Computed values

| formula | case | theory | remark | internuclear distance of the nitrogen-hydrogen bond [Å] | internuclear distance of the nitrogen-silicon bond [Å] | distance from surface N to the bonded Si atom of the adsorbate [Å] | donated H-bond length (H···N) [Å] |
|---|---|---|---|---|---|---|---|
| β-Si3N4(0001) (6.0 NH2/nm², 6.0 NH/nm²) | surface N atom (bonded to H and Si, and to Si of the adsorbate; donating an H bond to N; level with the adsorbate-free surface's top heavy atom) beside the adsorbed product of the step N-H* + Si(OEt)4 → N-Si(OEt)3* + EtOH, θ = 0.67 nm⁻² | r2SCAN+rVV10 | the product may have lower forms | 1.02 | 1.73 | 1.69 | 1.99 |